Computed values

* Sr2Sn2AsP (Pm): PBEsol (remark: doubtful) ΔE_mix vs. Cmcm SrSnAs and Cmcm SrSnP 11.21 meV atom⁻¹